Formula  Space group  System  Functional  Remark  ⁷³Ge Fermi contact hyperfine interaction [MHz]  ⁷³Ge dipolar hyperfine constant T (A∥ = a_iso + 2T) [MHz]
diamond-cubic germanium  No. 227  N-vacancy complex (N_Ge–v_Ge), at the measured lattice, charge 0, spin 1/2, about Cs symmetry, nucleus: Ge with 4 Ge at 2.44 to 2.47 Å, 4.17 Å from the atom with the most spin, mean of 2 alike  r²SCAN on HSE06 geometries  probably depends on the cell's size; sensitive to the k-mesh; rough, as it's sensitive to the k-mesh; the isotropic part lacks core polarization  -8.01  -2.41
alpha-quartz GeO2  P3121  Hf on Ge's site next to Si on Ge's site, charge +1, spin 1/2, about C1 symmetry, nucleus: Ge with 4 O at 1.73 to 1.74 Å, 4.4 Å from the atom with the most spin  DD-PBE0 on HSE06 geometries  HSE06, which gave the structure, may spread the hole too far; the isotropic part lacks core polarization  0.97  -0.03